compound, space group, case, functional, result, expt.
Cu2O, Pn-3m, -, r2SCANh, calculated widest gap near the Fermi level 1.563 eV; calculated gap between filled and empty levels 1.563 eV, band gap = 2.2 eV (cuprite)
trigonal Zn5MgO6, "P31m, no. 157", -, PBE, mean electron effective mass 0.19 m_e, -
monoclinic Cu2NiCo, "Cm, no. 8", "Pt_Ni defect (next to 4 Co, 6 Cu and 2 Ni), dopant: Pt, 16.7%", BLYP, density of states within about 0.4 eV of the Fermi level 0.989 states/eV per atom; spin polarisation near the Fermi level -62.73 %; net spin moment of the cell 12.12 μB; largest spin moment on one atom 1.650 μB, -
CdPSe3, R-3, "sheet, 2 layers", HSE06, calculated smallest direct gap 2.466 eV, -